[HISS] triiron boride [I-42m], -3% biaxial strain parallel to (001): net moment = 1.90 μB/atom
[PBEsol] BiFe2F9 [P321] (remark: not the ground state): net moment = 0.83 μB/atom
[PBEsol] Ca2CrO4 [I4/mmm], shear strain of +4.5% between the [110] and [001] directions: net moment = 0.26 μB/atom
[r2SCAN] K2MnS2 [Ibam], -0.75% uniaxial strain along [100]: net moment = 1.00 μB/atom
[PBEsol] RuCo3NiAg3 [P1], ordered P1 structure with 43% unlike-atom pairs: net moment = 0.75 μB/atom
[HSE06] Pt2Ti2MoWS12 [C2], fixed Pt2Sn2MoWS12 cell: net moment = 0.11 μB/atom
[r2SCAN] Fe2Cu4InGa [P4/mmm]: net moment = 0.71 μB/atom
[LDA] CoPtNi [P3m1]: net moment = 0.89 μB/atom
[BEEF-vdW] vanadium ditelluride [P63mc], under biaxial strain of +2.25% in the (0001) plane, other dimensions fixed (remark: doubtful): net moment = 0.41 μB/atom
[vdW-DF2] ZrNi2Cd3 [P6/mmm], fixed ZrNi2Zn3 cell: net moment = 0.00 μB/atom
[MGGAC] MnC2N2S2 [C2/m], two-up, one-down spin sequence: net moment = 0.24 μB/atom
[HSE06] HfVSe3Te [P3m1]: net moment = 0.24 μB/atom
[PBEsol] Pd3Pt2Ni3 [R3m], at 12 GPa: net moment = 0.43 μB/atom
[r2SCAN] manganese ditelluride [Pnnm]: net moment = 0.00 μB/atom
[PBEsol] YZr4Mn5 [P4/mmm]: net moment = 0.47 μB/atom
[optPBE-vdW] Ru2Co4Ag [R3m], fixed Ru2Co4Cu cell: net moment = 0.72 μB/atom
[r2SCAN] Fe4CoSi2 [R-3m], on the lattice of Fe4CoGe2: net moment = 1.35 μB/atom
[HSE06] HgMnSSe [Cm], fixed HgZnSSe cell: net moment = 1.25 μB/atom
[HSE06] B1 neptunium monotelluride: net moment = 2.26 μB/atom
[LDA+U] vanadium monoselenide [Cmcm], +1.5% axial strain in the [010] direction: net moment = 0.00 μB/atom
[HSE06] NiGeO3 [R32], ordered R32 structure with 88% unlike-atom pairs (remark: not the ground state): net moment = 0.40 μB/atom
[LDA] TiF3Cl [Pm-3m] (remark: doubtful: the run may have ended in a false, metastable or unconverged electronic or spin state): net moment = 0.00 μB/atom
[r2SCAN] Mn2Ni4PtPd [Pmmm], +2.25% biaxial strain parallel to (001): net moment = 1.39 μB/atom
[LDA] AgFeRh4Al2 [P4/mmm]: net moment = 0.55 μB/atom